Computed values

At the LAK on r²SCAN geometries level, an O atom (bonded to 3 Ga; 3.00 Å from the defect) at an O vacancy with one H 2.4 Å away (charge -1; as H on metal; the missing O was bonded to 2 Ga and 1 Zn; the metals nearest to the vacant site are Ga at 1.5 Å, Zn at 1.7 Å, Ga at 2.1 Å, Ga at 2.6 Å and Ga at 2.9 Å) in amorphous oxide of Ga and Zn in the atomic ratio 5:1 (remark: such values missed their lab check; a learned potential made the glass; metals trap two of the electrons; the sign means little, as η is near 1) shows a C_Q(¹⁷O) of 4.52 MHz. At the r²SCAN ΔSCF on HSE06 geometries level, a Si atom (bonded to 1 H at 1.47 Å, 3 O at 1.71 to 1.75 Å and 1 N at 1.89 Å; bonded to the added H; 2.4 Å into the amorphous SiO2 from the interface at the Si face (0001) of 4H-SiC) at interstitial H (charge -1; 2.1 Å into the amorphous SiO2 from the interface at the Si face (0001) of 4H-SiC) in a stack of nitrided SiO2 on the (0001) and (000-1) faces of 4H-SiC (remark: atoms' shifts narrowly missed their lab check; one small model of the interface; the frozen core made Si's shifts 12% too large in test molecules; includes this model's interface dipole) shows a Si 2p XPS chemical shift from the mean binding energy in the defect-free 4H-SiC interior of 0.29 eV. According to r²SCAN+rVV10, the Co_6 cluster on α-cristobalite SiO2(101) (4.9 NH2/nm²) (most stable isomer lying flat on the surface) (remark: the surface is metastable, as it has a lower form; the flat form isn't level) has a closest Co···Co contact within the cluster of 2.23 angstrom, a nearest-neighbor distance to a surface N atom of 2.00 angstrom, a sum of the Bader charges of the cluster atoms of 0.01 e, a net spin magnetization of the cluster by Hirshfeld partitioning of 12.0 μ_B and a cluster adhesion energy referenced to the unrelaxed gas-phase cluster in its supported shape (positive means bound) of 2.58 eV. According to harmonic transition-state theory on rev-vdW-DF2, the reaction Al(C2H5)3* → Al(C2H5)2* + C2H5* on the Al termination of θ-CuAl2(001) precovered by hfac at 1.1 per nm² (1.83 nm² cell, hfac: hexafluoroacetylacetonate) (remark: this method missed its lab check on clean surfaces' barriers; the surface itself rearranges; may be too fast, as any rise to the separated fragments isn't counted) has a log₁₀ of the forward rate constant k_f (s⁻¹) at 200 °C of 9.6, a log₁₀ of the forward rate constant k_f (s⁻¹) at 300 °C of 10.0, a log₁₀ of the forward rate constant k_f (s⁻¹) at 400 °C of 10.3 and a decadic logarithm of the reactive sticking coefficient at 300 °C in the absence of blocking by the layer of 0.0. At the HISS level, Se on C's site in C [Fd-3m] (net spin 0 μB at charge 0 and 1 μB at charge -1, in a metastable form at charge 0) (remark: such values missed their lab check) shows an emission linewidth at 0 K for hole capture by the -1 charge state of 0.45 eV. At the transition-state theory with Eckart tunneling on PBE0-D3(BJ)//ωB97X-D3(BJ) level, the gas-phase silylation reaction Al(N(CH3)2)3 + Si2H6 → Al(N(CH3)2)2(SiH3) + SiH3N(CH3)2 (remark: not checked against measurements) shows a log10 rate constant (cm3 molecule-1 s-1, 100 °C, high-P limit) of -21.0, a log10 rate constant (cm3 molecule-1 s-1, 200 °C, high-P limit) of -19.8, a log10 rate constant (cm3 molecule-1 s-1, 300 °C, high-P limit) of -18.9 and a log10 rate constant (cm3 molecule-1 s-1, 400 °C, high-P limit) of -18.3. According to DFT-r2SCAN, interstitial O near the interface of nitrided SiO2 on Si(110) (0.4 Å into the amorphous SiO2 from interface 2, bonded to 2 Si at charge 0) (remark: one site in one model; shallow levels aren't counted; the defect moves or rebonds away from this site) has a stable defect charge state q from VBM to CBM of Si of 0.00 e. According to optB88-vdW//rev-vdW-DF2, the surface reaction H2(a) → 2 H(a) on molybdenum (321) precovered with 1.8 ethylbenzene (PhEt) molecules per square nanometre (1.67 nm² cell, PhEt: ethylbenzene) (remark: the same calculation in rev-vdW-DF2 missed its lab check on clean surfaces' barriers) has a reverse activation energy relative to the separately adsorbed products of 1.22 eV and a transition-state energy relative to the gas-phase reactant of -0.25 eV. According to rev-vdW-DF2, the band of the Ru-C stretch of C bonded to O and Ru (mixed with the skeletal bend at C bonded to three C and Ru; skeletal bend at Ru bonded to three Al and six C; one mode per cell) at the reacting site after the step Ru(dmbd)(CO)3 → Ru(dmbd)(CO)2* + CO* (dmbd = 2,3-dimethylbutadiene) on bare Al(111) (1.1 nm² cell) (remark: such values missed their lab check in r2SCAN+rVV10; the product may have lower forms) has a ν̃_harm of 448 1/cm. At the DFT-HSE06 level, technetium incorporated on the germanium sublattice (Tc_{Ge}) in rutile germanium(IV) oxide [P42/mnm, no. 136] (total magnetic moment 1 μB for q = +2 and 2 μB for q = +1) (remark: from an extrapolated curve; such barriers missed their lab check, and real ones can be far lower) shows a height of the crossing point above the initial-state minimum in the configuration coordinate diagram, electron capture at q = +2 of 2.01 eV. At the DFT-r2SCAN level, an O atom (bonded to 1 In, 1 Ga and 2 Zn; 3.51 Å from the defect) at interstitial H (charge +1; as a hydroxyl; nearest metals Zn at 2.6 Å, In at 2.6 Å, Ga at 2.6 Å, In at 2.7 Å and Zn at 2.8 Å) in amorphous InGaZnO4 (remark: such values missed their lab check; a learned potential made the glass; includes a lasting rearrangement of the glass) shows a C_Q(¹⁷O) of 3.18 MHz and an asymmetry parameter η of the electric field gradient tensor of 0.30. At the RPBE on r²SCAN geometries level, beryllium diffusing by the vacancy mechanism in cubic Ni3Si (trinickel silicide) [Pm-3m, no. 221] (replacing nickel, with a nickel-site vacancy as its partner) (remark: not checked against measurements) shows an impurity–vacancy binding energy (positive if attractive) of 0.03 eV. At the DFT-r2SCAN level, an O atom (bonded to 2 In and 2 Ga; 3.20 Å from the defect) at an O vacancy holding two H (charge +2; as one H on metal and a hydroxyl; the missing O was bonded to 4 In; nearest metals In at 2.1 Å, In at 2.3 Å, In at 2.5 Å, In at 2.6 Å and Ga at 3.3 Å) in In-Ga-Zn oxide (amorphous, 4:1:1 metal atomic ratio) (remark: such values missed their lab check; a learned potential made the glass) shows a C_Q(¹⁷O) of 4.64 MHz and an asymmetry parameter η of the electric field gradient tensor of 0.56. According to LAK on r²SCAN geometries, a Ga atom (bonded to 4 O; 2.67 Å from the defect) at interstitial H (charge -1; as a hydroxyl; nearest metals In at 2.6 Å, Ga at 2.7 Å, In at 2.8 Å, Ga at 2.8 Å and In at 2.8 Å) in In-Ga-Zn oxide (amorphous, 2:2:1 metal atomic ratio) (remark: such values missed their lab check; a learned potential made the glass; metals trap two of the electrons, and in HSE06 such forms are almost never as stable as charge +1; includes a lasting rearrangement of the glass) has a ⁷¹Ga quadrupolar coupling constant C_Q of 15.2 MHz. According to DFT-r2SCAN, Mg_i in amorphous W39Si23N38 (optimized from starting points in the largest free-volume pockets, avg. over sites) (remark: a learned potential made the glass) has an electrons lost by Mg at its resting site (Bader analysis) of 1.68 e, a volume enclosed by the zero-flux surfaces around Mg at its equilibrium site of 5.6 Å3, an on-site magnetic moment of magnesium in its relaxed configuration of 0 μ_B and a d_NN of Mg at its relaxed site of 2.03 angstrom. According to DFT-r2SCAN, an O atom (bonded to 4 Zn; 3.04 Å from the defect) at an O vacancy (charge +2; the missing O was bonded to 4 Zn; nearest metals Zn at 1.6 Å, Zn at 1.9 Å, Zn at 2.2 Å, Zn at 2.5 Å and Zn at 3.1 Å) in amorphous oxide of Ga and Zn in the atomic ratio 1:5 (remark: not checked against measurements; a learned potential made the glass; includes a lasting rearrangement of the glass; without the cell's charged background, about 0.2 eV higher per unit of positive charge; with the core hole its sign may differ) has an initial-state contribution to the O 1s binding energy shift from the average over O atoms in the defect-free film of 0.22 eV and a change in the atom's initial-state O 1s binding energy on introducing the defect of 0.19 eV. At the r²SCAN ΔSCF on r²SCAN+rVV10 geometries level, a surface Ta atom (bonded to H and 5 N; 0.7 Å below the adsorbate-free surface's top heavy atom; one of 2 alike) beside intact adsorbed SiH2(NHtBu)2 on bare cubic TaN(100), distorted (coverage 0.65 per nm²) (remark: its lab check passed, but had no case like this; the thin slab distorts; the surface is metastable, as it has a lower form; the slab is probably too thin, so it may be 0.4 eV off) shows a Ta 4f7/2 core-level shift with respect to the substrate line of -0.31 eV, a Ta 4f7/2 core-level shift excluding final-state screening, relative to the same line of the substrate of -0.44 eV and a Ta 4f7/2 XPS shift due to final-state effects, measured from the substrate's own peak of 0.13 eV. According to ωB97M-V/SMD//B3LYP-D4, H3O⁺-assisted hydrolysis of Si(OH)2F–OSi(OH)3 (a cluster mimicking SiO2) at the Si–O bond in water (4 additional explicit water molecules, 1 M etchant, associative mechanism) (remark: this method missed its lab check; probably too high, as the hydronium must stay beside the bond) has an electronic energy of the pre-reaction complex with respect to the separated reactants of -60.5 kJ/mol, an electronic energy of transition state 1 (silicon–oxygen bond formation) referenced to the infinitely separated reactants of -30.3 kJ/mol, an electronic energy of the second saddle point (H transfer) relative to the separated-reactant asymptote of -22.9 kJ/mol, an INT2 (adduct) electronic energy relative to infinitely separated reactants of -28.9 kJ/mol, a ΔE(TS3, H transfer) relative to isolated reactants of -11.5 kJ/mol and an electronic energy of INT3 (adduct) relative to the separated reactants of -21.1 kJ/mol. According to HISS, Te on O's site in bixbyite In2O3 [Ia-3] (net spin 1 μB at charge +5 and 0 μB at charge +4) (remark: one charge is never the lowest (negative U); it has rearranged away from the named sites; an unsure charge correction; such values missed their lab check) has a Franck–Condon energy E_FC in final charge state +5, from the ground-state geometry of initial charge state +4 of 0.98 eV, a dimensionless Huang–Rhys coupling constant S for the defect relaxing in charge state +5 from its charge +4 geometry of 33, an effective vibrational energy ħΩ of the charge +5 state along the +5/+4 configuration coordinate of 25 meV, a Franck–Condon energy E_FC in final charge state +4, from the ground-state geometry of initial charge state +5 of 1.08 eV, a dimensionless Huang–Rhys coupling constant S for the defect relaxing in charge state +4 from its charge +5 geometry of 36 and an effective vibrational energy ħΩ of the charge +4 state along the +5/+4 configuration coordinate of 26 meV. At the DFT-HSE06 level, Mg on Ga's site next to interstitial H in zinc-blende GaP [F-43m] (charge -1, spin 1/2, about Cs symmetry, nucleus: H with 1 P at 1.55 Å and 1 Mg at 2.13 Å, part of the defect, 3.99 Å from the atom with the most spin) (remark: this charge is never the stable one) shows an isotropic component of the ¹H hyperfine tensor of 395 MHz, a ¹H anisotropic hyperfine constant b (A∥ = a + 2b) of 0.63 MHz, a spin density integrated over the atom's Voronoi cell of 0.213 electrons and a net s-electron spin within the atom's projector augmented-wave sphere of 0.101 electrons. At the DFT-HSE06 level, a complex of a missing nitrogen atom and titanium incorporated on the silicon sublattice (V_{N}–Ti_{Si}) in β-trisilicon tetranitride (3-fold Si-coordinated N site, mean distance 1.73 Å, total magnetic moment 0 μB for q = +1 and 1 μB for q = 0) (remark: such values missed their lab check) shows an emission linewidth at 0 K for electron capture by the +1 charge state of 0.55 eV and an emission linewidth at 0 K for hole capture by the 0 charge state of 0.55 eV. According to HISS, a Si vacancy with added 4 H near the interface of Si2N2O on Si(001) (in the silicon, 3.5 Å away from interface 1) (remark: one site in one model; a broken-symmetry spin state; not checked against measurements) has an energy required to remove 4 H as free atoms, with the charge staying at 0 of 13.30 eV, a binding energy of 4 H atoms with respect to free atoms, positive for bound, Fermi level at the Si valence-band edge of 13.16 eV and an energy to remove 4 H atoms to the free-atom limit, Fermi level at the Si midgap of 13.30 eV. According to RPBE ΔSCF on r²SCAN+rVV10 geometries, an O atom (bonded to C, and to W of the surface) of intact adsorbed benzaldehyde on clean (110) surface of tungsten (0.88 nm⁻² coverage) (remark: not checked against measurements) has a core-level O 1s binding-energy shift (relative to O bonded to C in gaseous benzaldehyde, after adding the adsorbate-free surface's work function) of -1.56 eV. At the DFT-r2SCAN level, an O atom (bonded to 3 Ga; 2.49 Å from the defect) at an O vacancy (charge +2; the missing O was bonded to 3 Ga; nearest metals Ga at 1.9 Å, Ga at 2.4 Å, Ga at 2.7 Å, Ga at 3.0 Å and Ga at 3.2 Å) in amorphous Ga2O3 (remark: such values missed their lab check; a learned potential made the glass) shows a C_Q(¹⁷O) of 6.79 MHz and an asymmetry parameter η of the electric field gradient tensor of 0.37.